DFT results

The (001) surface of Ba2Ir3PdSb4 [P-4m2] (Sb-terminated, with IrPd beneath and, on the other side, Ba-terminated, with Ir beneath) was studied in DFT-r2SCAN, where its average surface energy equals 0.97 J m⁻² and its mean direction-averaged surface stress (tensile positive) equals 0.5 N/m. Within DFT-HSE06, O-site N in Cs2O2 [Immm] is found to have a (+/0) donor level above the valence band of 0.74 eV, a donor ionization energy (+/0) of 2.49 eV, an acceptor ionization energy (0/-) of 3.00 eV and a (0/-) acceptor level below the conduction band of 0.23 eV. The (100) surface of Na3GeTe3 [P21/c] (Na-terminated, with Te beneath, from the bulk band edges) was studied in r2SCAN+rVV10, where its valence band maximum below the vacuum level equals 4.46 eV. Within r2SCAN+rVV10 with HSE06 band edges, Se vacancy in MgHgSe2 [P3m1] (site 1a at 0 0 0.63, in the growth that favours it most) is found to have a defect formation enthalpy with the Fermi energy at midgap of 0.98 eV. Within DFT-r2SCAN, Ba4Zr3TiO12 [I4mm] is found to have a distance between the nearest titanium and oxygen atoms of 1.92 Å, a distance between the nearest zirconium and oxygen atoms of 2.06 Å and a distance between the nearest barium and oxygen atoms of 2.91 Å. Within DFT-HSE06, O-site Cl in GeAs2O4 [P21/c] (site 4e at 0.46 0.11 0.75) (remark: further charges may be stable) is found to have a (+/-) transition level above the valence band of 2.15 eV and a (+/-) transition level below the conduction band of 1.83 eV. The (10-11) surface of La2Pd3AuSn2 [P3m1] (ending in Sn over La and, on the other side, ending in La over Pd) was studied in DFT-r2SCAN, where its average surface energy equals 1.12 J m⁻² and its mean direction-averaged surface stress (tensile positive) equals 1.2 N/m. Within DFT-r2SCAN, the (100) surface of TlAgS [Pnma] (terminated by half a layer of Tl, with S beneath) is found to have a shift of the outer Tl atoms toward the vacuum, relative to the slab midplane of -0.42 Å. Within r2SCAN+rVV10 with HSE06 band edges, Mg-site Nd in wurtzite MgTe (remark: further charges may be stable) is found to have a spectral width of the emission at T = 300 K (h⁺ capture, initial q = 0) of 0.26 eV. Within DFT-r2SCAN, Au on Si's site next to interstitial Na in diamond cubic Si [Fd-3m] is found to have an association energy (positive if bound) for Au_{Si}[0] + Na_{i}[+] -> (Au_{Si}-Na_{i})[+] of 0.27 eV and an association energy (positive if bound) for Au_{Si}[-] + Na_{i}[+] -> (Au_{Si}-Na_{i})[0] of 0.64 eV. Within DFT-r2SCAN, a random alloy of Fe0.25Mn0.75Al6 [Cmcm] is found to have an average Fe–Al nearest-neighbor distance of 2.53 Å and an average Mn–Al nearest-neighbor distance of 2.54 Å. A missing La atom in monoclinic LaTaO4 (in the growth that favours it most) was studied in r2SCAN with HSE06 band edges (remark: further charges may be stable), where its defect formation enthalpy with the Fermi energy at midgap equals 1.95 eV. Within DFT-r2SCAN, a self-trapped hole in Ba3P6O6N8 [P-3] is found to have a polaron binding energy of 0.23 eV, an energy level above the valence band maximum of 1.32 eV and a strain energy of the distorted lattice of 1.09 eV. A Sc-on-Si antisite defect in thortveitite (Sc2Si2O7) [C2/m] (in the growth that favours it most) was studied in r2SCAN with HSE06 band edges, where its E_form at the VBM (q = +1) equals 3.40 eV, its E_form at the VBM (q = 0) equals 3.58 eV and its E_form at the VBM (q = -1) equals 4.85 eV. Within r2SCAN with HSE06 band edges, Zn-site Li in CuZn2AlS4 [I-42m] (in the growth that favours it most) (remark: further charges may be stable) is found to have an E_form at the VBM (q = 0) of 0.82 eV and an E_form at the VBM (q = -1) of 1.36 eV. Sb-site Al in Sb2S3 [C2/m] (site 4i at 0.13 0 0.49) was studied in r2SCAN+rVV10 with HSE06 band edges (remark: further charges may be stable), where its (0/2-) transition level above the valence band equals 1.49 eV and its (0/2-) transition level below the conduction band equals 0.12 eV.